clean (110) surface of tungsten, inhibitor layer of 3-hexyne (bound by hexyne → C6H9* + ½ H2), 1.48 nm² surface unit cell / RPBE//r2SCAN+rVV10 (remark: r2SCAN+rVV10 missed its lab check on layers' densities and losses) / areal density at saturation (limit: no sites left, or further molecules bound more than 2.0 eV less strongly than the first): 2.7 molecules per nm²
Cu₂O(100) model of the Cu native oxide, with 5.6 bridging OH sites per nm², inhibitor layer of aniline (bound by aniline + OH* → C6H6N* + H2O), 1.43 nm² surface unit cell / HSE06-D3(BJ)//r2SCAN+rVV10 (remark: r2SCAN+rVV10 missed its lab check on layers' densities and losses) / areal density at saturation (limit: no sites left, or further molecules bound more than 0.5 eV less strongly than the first): 4.2 molecules per nm²